With r²SCAN, we obtain for MnPt6Cu5 (space group Cmmm) a largest spin magnetic moment in an atom-centered sphere of 3.92 μB.

With r2SCAN+U, we obtain for Tl3Cu2MgF9 (space group Pmm2) a largest spin magnetic moment in an atom-centered sphere of 0.83 μB.

With r2SCAN+U, we obtain for K3Ac2PuO6 (space group C2/m) a largest spin magnetic moment in an atom-centered sphere of 4.44 μB.

With r²SCAN, we obtain for Sr2MgRhO6 (space group I4/m) a largest spin magnetic moment in an atom-centered sphere of 1.21 μB and a ΔE (lowest non-altermagnetic order minus lowest altermagnetic order) of -2.2 meV per magnetic atom.

With r²SCAN, we obtain for Fe3B4 (space group Immm) a largest spin magnetic moment in an atom-centered sphere of 1.82 μB.

With r²SCAN, we obtain for VCoPt3 (space group C2/c) a largest spin magnetic moment in an atom-centered sphere of 2.12 μB.

With r2SCAN+U, we obtain for K2CoO3 (space group Cmcm) a largest spin magnetic moment in an atom-centered sphere of 2.11 μB.

Calculations on RbMgPuTe3 (space group P2_1/m) with r2SCAN+rVV10 yield a largest spin magnetic moment in an atom-centered sphere of 4.95 μB.

With r2SCAN+rVV10, we obtain for K2UZr2S6 (space group C2/m) a largest spin magnetic moment in an atom-centered sphere of 2.23 μB.

Calculations on Y2CoSe (space group Cmcm) with r²SCAN yield a largest spin magnetic moment in an atom-centered sphere of 1.56 μB.

With r2SCAN+U, we obtain for Ba2FeInO5 (space group Cmc2_1) a largest spin magnetic moment in an atom-centered sphere of 3.67 μB and a ΔE (lowest non-altermagnetic order minus lowest altermagnetic order) of -75 meV per magnetic atom.

Calculations on LaFeIn2 (space group Cmcm) with r²SCAN yield a largest spin magnetic moment in an atom-centered sphere of 2.88 μB.